Computed values

Within r2SCAN molecular dynamics, the recoil ejection of GeH from the surface of Si0.5Ge0.5(100), with OH on each dimer's Si and H on its Ge, on alternate sides of the row (kick along the outward normal to the group GeH as a whole, which has 1 Ge-Ge and 2 Ge-Si bonds to the surface and whose Ge lies 2.12 Å below the highest atom, 1.22 nm² cell at 0 K, one trajectory after a recoil of 8.166 eV) is found to have a normal component of the GeH kinetic energy after 144.74 fs of 0.77 eV and a normal component of the GeH kinetic energy after 182.16 fs of 0.62 eV.